According to LAK on r2SCAN geometries, an In atom (bonded to 6 O; 3.57 Å from the defect) at interstitial H (charge +1; as a hydroxyl; nearest metals Ga at 2.4 Å, Ga at 2.5 Å, In at 2.7 Å, Ga at 2.8 Å and In at 3.5 Å) in underdense amorphous InGaZnO4 of density 5.53 g/cm³ (remark: such values missed their lab check, which had only other elements; a learned potential made the glass) has a quadrupole coupling C_Q of ¹¹⁵In of 198 MHz.